First-principles data

InP (F-43m), in shear on (111) along [11-2], other stresses relaxed by DFT-r2SCAN (remark: not checked against measurements) -> γ_eng at τ_peak 38.5 %
hexagonal OZn (P6_3mc), wurtzite-type, sheared along [-12-10] on (10-11) with the remaining stresses relaxed to zero by DFT-r2SCAN (remark: not checked against measurements) -> γ_eng at τ_peak 26.4 %